First-principles data

Calculations on ZnBeBa₄P₄ [I222] with r2SCAN+rVV10 yield a ΔH_f of -1.09 eV/atom. With DD-r2SCANH with spin-orbit coupling, we obtain for KVO₅Te [Pna2₁] a calculated energy gap of 4.52 eV. With r2SCAN+rVV10, we obtain for MoN₂ [R3m] a cohesive energy E_c of 4.89 eV/atom. Calculations on PtBaP [P2₁3] (face: (1 1 0)) with r2SCAN, with faces that a learned potential relaxed and DFT didn't yield an E_f (5 nm NP, from slabs relaxed by MLIP, not DFT) of -1.081 eV/atom. With VASP (PBEsol with hybrid band edges), we obtain for GaAs with 50% GaP, doped with 10^19.25 cm⁻³ Zn, grown at 800 °C with anion share 0.45 and 10^−1 bar of hydrogen, annealed at 550 °C (remark: in holes, at the solubility limit) a base-10 logarithm of the doping limit per cm³ of 19.46. With r²SCAN, we obtain for GaCsCl₄ [Pnma] an electronic contribution to the dielectric constant from r2SCAN of 2.48. With r2SCAN+rVV10, we obtain for Pb₃Pd₂Cs [P6̄m2] an average volume per atom of 28.4 A^3/atom. With a fit to the RPA's screening (on r2SCAN's bands), we obtain for Mg7O6(OH)2 [P-3m1] a range-separation parameter μ of 1.43 Å⁻¹.